Calculated properties

1. otherwise H-covered Ge(001) with a (2×1) reconstruction, reaction Sb(CH3)3(g) → Sb(CH3)2* + CH3* (dissociative adsorption) at the two atoms of one dimer (bare Ge and bare Ge), 2.56 nm² cell: transition-state theory on RPBE//r2SCAN+rVV10 (remark: r2SCAN+rVV10 missed its lab check on barriers; one fragment hasn't reached its own site) log10 of the gas-surface reaction rate in s⁻¹ per free site at a reactant gas pressure of 1 Torr and 300 °C -9.3, log10 of the gas-surface reaction rate in s⁻¹ per free site at a reactant gas pressure of 1 Torr and 400 °C -7.8, log10 of the gas-surface reaction rate in s⁻¹ per free site at a reactant gas pressure of 1 Torr and 500 °C -6.7, log10 of the surface reaction rate constant in s⁻¹, starting from the adsorbed state, at 300 °C -0.2, log10 of the surface reaction rate constant in s⁻¹, starting from the adsorbed state, at 400 °C 1.7, log10 of the surface reaction rate constant in s⁻¹, starting from the adsorbed state, at 500 °C 3.1